Computed values

orthorhombic In3Ba2SrAsSb2 (Amm2), on the lattice of Na3Ba2SrAsSb2 | SCAN | theoretical band gap E_g: 0.00 eV
triclinic C16H4Cl4Bi4 (P-1) | DFT-LDA | theoretical band gap E_g: 0.00 eV
In4AlP3Sb2 (Imm2), at 8 GPa | HSE06 hybrid DFT | theoretical band gap E_g: 1.13 eV
trigonal InAl5As3Sb3 (P3m1) | r2SCAN meta-GGA | theoretical band gap E_g: 0.75 eV
Hg2Ga3AlIn2 (Immm) | HSE06 hybrid DFT | theoretical band gap E_g: 0.00 eV
trigonal diiron silicide (Fe2Si) (P-3m1) | PBEsol+DMFT | theoretical band gap E_g: 0.00 eV
monoclinic ZrPtSSe3 (Pm) | HSE06+D3 | theoretical band gap E_g: 0.93 eV
trigonal Ti2MoS4Se2 (P3m1) | PBEsol+DMFT | theoretical band gap E_g: 0.00 eV
orthorhombic silver tricyanomethanide (AgC4N3) (Ima2) | rev-vdW-DF2 | theoretical band gap E_g: 3.35 eV
orthorhombic MgZnNa4Si2Se8 (Amm2), at 1 GPa | HSE12s | theoretical band gap E_g: 2.31 eV
trigonal Bi4As2Se3 (P-3m1), -1.5% uniaxial strain along [1-100] | r²SCANh | theoretical band gap E_g: 0.94 eV
tetragonal FrLiHgS2 (I-4m2), on the lattice of FrLiHgSe2 | HSE06 hybrid DFT | theoretical band gap E_g: 1.85 eV